According to transition-state theory on rev-vdW-DF2//r²SCAN+rVV10 (no better than guessing on published processes), the initial uptake of bis(ethylbenzene)molybdenum after the inhibitor bis(dimethylamino)dimethylsilane (100 Pa; a layer with a one-molecule gap in each cell wherever it stays) on bare Mo(110) surface relative to amorphous SiO2 with 4.1 OH nm⁻² (10 Pa precursor partial pressure) (remark: this method missed its lab check on sticking probabilities; first steps on ideal surfaces, not a film's selectivity; one patch of a glass that a learned potential made; the slab has a lower form; this approach missed its lab check on selectivity; uptake on Mo(110) may be too high; uptake on SiO2 is rough) has a log10 of the relative uptake rate on Mo(110) versus SiO2 at 150 °C of 27.4 and a log10 of the relative uptake rate on Mo(110) versus SiO2 at 250 °C of 23.2.